| Compound | Symmetry | Theory | Volume [Å³ per atom] |
|---|---|---|---|
| SrCu9Sn4 | I4/mcm | r2SCAN meta-GGA | 16.5 |
| RbZn₂SbAs | #123 | r²SCAN+rVV10 | 25.8 |